- AlBBiPd6 (P-6, no. 174): SCAN electronic DOS in a window of about ±0.4 eV centered on the Fermi energy 0.338 states/eV per atom
- Nb2AlC MAX phase (P63/mmc): GGA-PBE enthalpy of formation -0.58 eV/atom